Simulation summary

ωB97X-D3(BJ) predicts that gaseous Sn(nBu)Cl3 (name: butyltrichlorotin) has a zero-point vibrational energy (ZPVE) of 3.460 eV.

ωB97X-D3(BJ) gives gaseous GaF3(NCMe) (name: (acetonitrile)trifluorogallium) a zero-point vibrational energy (ZPVE) of 1.465 eV.

ωB97X-D3(BJ) predicts that gaseous GeF(NH2)2⁻ (singlet, anion of: diamidofluorogermanium) has a zero-point vibrational energy (ZPVE) of 1.412 eV, a lowest normal-mode frequency (harmonic) of 58 1/cm and a max. harmonic vib. freq. of 3583 1/cm.

ωB97X-D3(BJ) predicts that gaseous AlMe2(CH2SiMe3)⁺ (doublet, cation of: dimethyl(trimethylsilylmethyl)aluminium) has a zero-point vibrational energy (ZPVE) of 5.688 eV.

ωB97X-D3(BJ) gives gaseous N2O (name: nitrous oxide) a zero-point vibrational energy (ZPVE) of 0.312 eV.

ωB97X-D3(BJ) gives gaseous PH(CF3)⁻ (singlet, anion of: hydrido(trifluoromethyl)phosphorus) a zero-point vibrational energy (ZPVE) of 0.582 eV, a lowest normal-mode frequency (harmonic) of 208 1/cm and a max. harmonic vib. freq. of 2372 1/cm.

ωB97X-D3(BJ) gives gaseous SnH2Et2⁺ (doublet, cation of: diethyldihydridotin) a zero-point vibrational energy (ZPVE) of 3.866 eV.

ωB97X-D3(BJ) predicts that gaseous SiPhCl2⁻ (singlet, anion of: dichloro(phenyl)silicon) has a zero-point vibrational energy (ZPVE) of 2.556 eV.

ωB97X-D3(BJ) predicts that gaseous SiMe3(vinyl)⁺ (doublet, cation of: vinyltrimethylsilane) has a zero-point vibrational energy (ZPVE) of 4.120 eV.

ωB97X-D3(BJ) predicts that gaseous SiEt2Cl⁺ (singlet, cation of: chlorodiethylsilicon) has a zero-point vibrational energy (ZPVE) of 3.641 eV.

ωB97X-D3(BJ) gives gaseous AuCl(PMe3)⁻ (doublet, in loosely held pieces, anion of: chloro(trimethylphosphine)gold) (remark: the ion is at best metastable) a zero-point vibrational energy (ZPVE) of 3.118 eV.

ωB97X-D3(BJ) gives gaseous RuCpEt (name: (cyclopentadienyl)(ethyl)ruthenium) a zero-point vibrational energy (ZPVE) of 4.056 eV.

ωB97X-D3(BJ) predicts that gaseous NbCl4⁺ (singlet, cation of: niobium tetrachloride) has a zero-point vibrational energy (ZPVE) of 0.166 eV, a lowest normal-mode frequency (harmonic) of 126 1/cm and a max. harmonic vib. freq. of 523 1/cm.

ωB97X-D3(BJ) gives gaseous BCl(AsH3)⁻ (doublet, rearranged, anion of: (arsine)chloroboron) a zero-point vibrational energy (ZPVE) of 0.747 eV, a lowest normal-mode frequency (harmonic) of 96 1/cm and a max. harmonic vib. freq. of 2530 1/cm.

ωB97X-D3(BJ) predicts that gaseous Ga(NH3)⁺ (singlet, cation of: amminegallium) has a zero-point vibrational energy (ZPVE) of 1.024 eV, a lowest normal-mode frequency (harmonic) of 278 1/cm and a max. harmonic vib. freq. of 3557 1/cm.

ωB97X-D3(BJ) predicts that gaseous Sn(OH)⁻ (triplet, anion of: hydroxotin) has a zero-point vibrational energy (ZPVE) of 0.314 eV.

ωB97X-D3(BJ) predicts that gaseous BrNO⁻ (doublet, in loosely held pieces, anion of: nitrosyl bromide) has a zero-point vibrational energy (ZPVE) of 0.137 eV.

ωB97X-D3(BJ) gives gaseous Ti(iPr)Cl3⁻ (doublet, anion of: trichloro(isopropyl)titanium) a zero-point vibrational energy (ZPVE) of 2.595 eV.

ωB97X-D3(BJ) predicts that gaseous NO2⁺ (singlet, cation of: nitrogen dioxide) has a zero-point vibrational energy (ZPVE) of 0.331 eV.

ωB97X-D3(BJ) gives gaseous Ga(acac)⁻ (doublet, anion of: (acetylacetonato)gallium) a zero-point vibrational energy (ZPVE) of 2.983 eV.

ωB97X-D3(BJ) predicts that gaseous ZnH(OMe)⁻ (doublet, anion of: hydrido(methoxo)zinc) (remark: the ion is at best metastable) has a zero-point vibrational energy (ZPVE) of 1.214 eV, a lowest normal-mode frequency (harmonic) of 49 1/cm and a max. harmonic vib. freq. of 2947 1/cm.

ωB97X-D3(BJ) gives gaseous [(GaH3)2]⁻ (doublet, rearranged, anion of: gallium trihydride dimer) a zero-point vibrational energy (ZPVE) of 1.042 eV, a lowest normal-mode frequency (harmonic) of 122 1/cm and a max. harmonic vib. freq. of 1870 1/cm.

ωB97X-D3(BJ) gives gaseous Zr(vinyl)4 (name: tetravinylzirconium) a zero-point vibrational energy (ZPVE) of 4.463 eV.

ωB97X-D3(BJ) predicts that gaseous CuHF (name: fluorohydridocopper) has a zero-point vibrational energy (ZPVE) of 0.223 eV.

ωB97X-D3(BJ) gives gaseous BMe2(NEtMe) (name: (ethylmethylamino)dimethylborane) a zero-point vibrational energy (ZPVE) of 5.195 eV.

ωB97X-D3(BJ) gives gaseous Mo(NtBu)(OH)2⁻ (doublet, anion of: (tert-butylimido)dihydroxomolybdenum) a zero-point vibrational energy (ZPVE) of 4.107 eV.

ωB97X-D3(BJ) predicts that gaseous TiMe4⁻ (doublet, anion of: tetramethyltitanium) has a zero-point vibrational energy (ZPVE) of 3.638 eV.

ωB97X-D3(BJ) gives gaseous AsCl2(NEtMe) (name: dichloro(ethylmethylamino)arsine) a zero-point vibrational energy (ZPVE) of 3.119 eV.

ωB97X-D3(BJ) predicts that gaseous GeCl2(NMe3)⁻ (doublet, in loosely held pieces, anion of: dichloro(trimethylamine)germanium) has a zero-point vibrational energy (ZPVE) of 3.359 eV.

ωB97X-D3(BJ) predicts that gaseous CoH⁻ (quartet, anion of: cobalt monohydride) (remark: a ground state's spin is unsure) has a zero-point vibrational energy (ZPVE) of 0.090 eV and a harmonic frequency of 1452 1/cm.

ωB97X-D3(BJ) gives gaseous AsHPh⁻ (singlet, anion of: hydrido(phenyl)arsenic) a zero-point vibrational energy (ZPVE) of 2.643 eV.

ωB97X-D3(BJ) predicts that gaseous Al(acac)3 (name: tris(acetylacetonato)aluminium) has a zero-point vibrational energy (ZPVE) of 9.356 eV.